Simulation summary

At the r²SCAN+rVV10 level, a free-standing ZrO$_2$ slab (parent phase: monoclinic P21/c, orientation: ($\bar{1}$01), cation layers: 8) (uncapped, lattice free to relax in plane, pre-relaxation areas) (remark: not checked against measurements) shows a mean bond length of O bound to 2 cations (at the surface) of 2.00 Å, a mean Bader charge of O bound to 2 cations (at the surface) of -1.28 e, a mean bond length of O bound to 3 cations (at the surface) of 2.11 Å and a mean Bader charge of O bound to 3 cations (at the surface) of -1.31 e.
According to r²SCAN+rVV10, a free-standing Hf$_{0.5}$Zr$_{0.5}$O$_2$ slab (parent phase: monoclinic P21/c, orientation: (111), cation layers: 5) (alternating Hf/Zr layers, coverage of 2 H$_2$O per 49 Å² surface cell on each side) (remark: not checked against measurements; sensitive to the arrangement of H) has a mean bond length of O bound to 2 cations (at the face with the higher vacuum level) of 2.07 Å, a mean Bader charge of O bound to 2 cations (at the face with the higher vacuum level) of -1.32 e, a mean bond length of O bound to 3 cations (at the face with the higher vacuum level) of 2.13 Å, a mean Bader charge of O bound to 3 cations (at the face with the higher vacuum level) of -1.32 e, a mean bond length of O bound to 4 cations (at the face with the higher vacuum level) of 2.20 Å and a mean Bader charge of O bound to 4 cations (at the face with the higher vacuum level) of -1.35 e.
At the r²SCAN+rVV10 level, a t-HfO$_2$ (112) slab in vacuum (P42/nmc, 3 cation layers) (indices defined for lattice constants 3.6, 3.6, 5.2 Å, nothing adsorbed, not allowed to lower its symmetry) (remark: not checked against measurements; keeps its phase only while its symmetry is held) shows a mean bond length of O bound to 2 cations (at the surface) of 2.01 Å and a mean Bader charge of O bound to 2 cations (at the surface) of -1.27 e.